Computed values

LDA gives rutile TiO2 ((100) film clamped to the lattice of RhO2, space group Pnn2, the ideal rutile cell's axes) (remark: not checked against measurements; undoped rutile TiO2 comes out much too soft) a mean polar displacement of Ti along a of 0.000 Å, a mean polar displacement of Ti along b of 0.000 Å and a mean polar displacement of Ti along c of 0.132 Å.
LDA gives r-TiO₂ (rutile phase) ((100) film strained 50% of the way to the lattice of RuO2, space group Pnn2, the ideal rutile cell's axes) (remark: not checked against measurements; functionals disagree on how polar it is; undoped rutile TiO2 comes out much too soft) a mean polar displacement of Ti along a of 0.000 Å, a mean polar displacement of Ti along b of 0.000 Å and a mean polar displacement of Ti along c of 0.043 Å.
r2SCAN+rVV10 predicts that rutile-structured TiO₂ with V-for-Ti and N-for-O substitutions (1 and 1, respectively, per 8-f.u. supercell) (lowest arrangement found, stress-free, space group Cm, the ideal rutile cell's axes a ≤ b) (remark: not checked against measurements; undoped rutile TiO2 comes out much too soft; includes local shifts around the defects) has a mean polar displacement of Ti along a of 0.007 Å, a mean polar displacement of Ti along b of 0.007 Å and a mean polar displacement of Ti along c of 0.061 Å.
PBEsol predicts that anatase TiO₂ co-doped with 1 Sc on Ti and 1 Cl on O sites per 8 formula units (lowest arrangement found, stress-free, space group P1, the ideal anatase cell's axes a ≤ b) (remark: not checked against measurements; functionals give different space groups; includes local shifts around the defects) has a mean polar displacement of Ti along a of 0.071 Å, a mean polar displacement of Ti along b of 0.019 Å and a mean polar displacement of Ti along c of 0.019 Å.
PBEsol gives a superlattice of alternating rutile TiO₂ and SnO₂ layers in the (100) orientation (1 and 3 cation planes in turn, stress-free, space group P2, the ideal rutile cell's axes) (remark: not checked against measurements; undoped rutile TiO2 comes out much too soft) a mean polar displacement of Ti along a of 0.000 Å, a mean polar displacement of Ti along b of 0.000 Å, a mean polar displacement of Ti along c of 0.202 Å and an ionic polarization from formal charges of 9.4 μC/cm².
r2SCAN+rVV10 gives rutile TiO₂ with 1 Ti replaced by Sc and 1 interstitial hydrogen in a supercell of 16 formula units (lowest arrangement found, stress-free, space group P1, the ideal rutile cell's axes a ≤ b) (remark: not checked against measurements; the rutile cell can't hold a distortion that may lower it; functionals disagree on how polar it is; undoped rutile TiO2 comes out much too soft; includes local shifts around the defects) a mean polar displacement of Ti along a of 0.018 Å, a mean polar displacement of Ti along b of 0.009 Å and a mean polar displacement of Ti along c of 0.019 Å.
r2SCAN+rVV10 predicts that a SrTiO₃/CaZrO₃ superlattice (perovskite structure, (111) orientation) (3 and 1 cation planes in turn, stress-free, space group R3, pseudocubic axes a ≤ b ≤ c) (remark: not checked against measurements; omits the quantum motion that keeps real SrTiO3 non-polar) has a mean polar displacement of Ti along a of 0.063 Å, a mean polar displacement of Ti along b of 0.063 Å and a mean polar displacement of Ti along c of 0.063 Å.
PBEsol gives rutile-structured TiO₂ with Dy-for-Ti and F-for-O substitutions (1 and 1, respectively, per 8-f.u. supercell) (lowest arrangement found, stress-free, space group Cm, the ideal rutile cell's axes a ≤ b) (remark: not checked against measurements; undoped rutile TiO2 comes out much too soft; includes local shifts around the defects) a mean polar displacement of Ti along a of 0.058 Å, a mean polar displacement of Ti along b of 0.058 Å, a mean polar displacement of Ti along c of 0.004 Å and an ionic polarization from formal charges of 14.9 μC/cm².